monoclinic Bi4Sb2Te9 (No. 12), atomically thin sheet, 2 ML by PBE+D3(BJ) → E_vac − E_CBM 4.4 eV